Simulation summary

We ran LAK on r²SCAN geometries on Mn-doped SiGe (F-43m, 6.25% of Ge sites substituted, 1.5×10²¹ cm⁻³) (ordered alloy, periodic array of neutral dopants, at the undoped r2SCAN lattice, no spin-orbit coupling) (remark: not checked against measurements; its carriers are neither clearly free nor bound; the valence band edge is ill-defined) and found that its minority-channel Mn d-level centroid in the conduction band, E − E_VBM is 1.77 eV, its E − E_V at the bottom of the minority-spin Mn d conduction-band level is 0.91 eV, its top of the minority-spin Mn d-derived conduction-band states, measured from the valence band maximum is 3.33 eV, its electron occupancy of the spin-down (minority) Mn d level in the conduction band is 0.0 % and its share on Mn of the minority-spin Mn d level in the conduction band is 57 %.
When β-Ga2O3:Mn (C2/m) with [Mn] = 3.2×10²¹ cm⁻³ (8.33% of the Ga sites) (periodic array of neutral dopants, site beside 6 O, at the undoped r2SCAN lattice, site symmetry m, no spin-orbit coupling) is calculated with TASK on r²SCAN geometries (remark: not checked against measurements; another form is close in energy, and other methods may prefer it), the minority-channel Mn d-level centroid in the conduction band, E − E_VBM is 5.56 eV, the E − E_V at the bottom of the minority-spin Mn d conduction-band level is 4.98 eV, the top of the minority-spin Mn d-derived conduction-band states, measured from the valence band maximum is 6.87 eV, the electron occupancy of the spin-down (minority) Mn d level in the conduction band is 0.0 % and the share on Mn of the minority-spin Mn d level in the conduction band is 83 %.
We ran r2SCAN meta-GGA on Mn-doped SiGe (F-43m, 6.25% of Si sites substituted, 1.5×10²¹ cm⁻³) (ordered alloy, periodic array of neutral dopants, at the undoped r2SCAN lattice, no spin-orbit coupling) (remark: not checked against measurements; its carriers are neither clearly free nor bound; the valence band edge is ill-defined) and found that its minority-channel Mn d-level centroid in the conduction band, E − E_VBM is 1.68 eV, its E − E_V at the bottom of the minority-spin Mn d conduction-band level is 0.83 eV, its top of the minority-spin Mn d-derived conduction-band states, measured from the valence band maximum is 3.32 eV, its electron occupancy of the spin-down (minority) Mn d level in the conduction band is 0.0 % and its share on Mn of the minority-spin Mn d level in the conduction band is 54 %.
When manganese-doped 2H-WSe2 (P63/mmc) at a doping level of 6.7×10²⁰ atoms/cm³ (4.17% W-site substitution) (bulk layered crystal, periodic array of neutral dopants, at the undoped r2SCAN+rVV10 lattice, site symmetry mm2, no spin-orbit coupling) is calculated with r²SCAN on r²SCAN+rVV10 geometries (remark: not checked against measurements; another form is close in energy, and other methods may prefer it; the valence band edge is ill-defined), the minority-channel Mn d-level centroid in the conduction band, E − E_VBM is 1.79 eV, the E − E_V at the bottom of the minority-spin Mn d conduction-band level is 1.34 eV, the top of the minority-spin Mn d-derived conduction-band states, measured from the valence band maximum is 2.06 eV, the electron occupancy of the spin-down (minority) Mn d level in the conduction band is 0.0 % and the share on Mn of the minority-spin Mn d level in the conduction band is 41 %.